First-principles data

## Cu₂Bi₂O₂SSe (P4mm)
r2SCAN+D3(BJ) results
hole effective mass (harmonic mean over directions): 0.651 m0

## Li₈Se₃SO₁₆ (P2)
DFT (PBEsol) results
remark: doubtful
hole effective mass (harmonic mean over directions): 6.206 m0